Calculated properties

crystal & space group & method & magnetic moment per atom [μB/atom] \\
\hline
BaTi8O16 & P-1 & r²SCAN+U & 0.00 \\